Calculated properties

FeAsO$_{4}$ in Imma, orthorhombic was studied in r2SCAN+U, where its shear modulus equals 52 GPa and its Young's modulus of elasticity equals 132 GPa.
Within r²SCAN, SnHgCu$_{2}$Te$_{4}$ in I$\bar{4}$2m, tetragonal is found to have an E$_{form}$ of -0.19 eV/atom.
Experimentally, GaCuS2 (I-42d) has a band gap of 2.4 eV (chalcopyrite, direct). chalcopyrite GaCuS$_{2}$ was studied in HSE06+D3, where its calculated band gap equals 2.34 eV.
Within r2SCAN+rVV10, the (310) InY$_{5}$Se$_{4}$ surface in I4/m, tetragonal is found to have a work function Φ of 3.14 eV.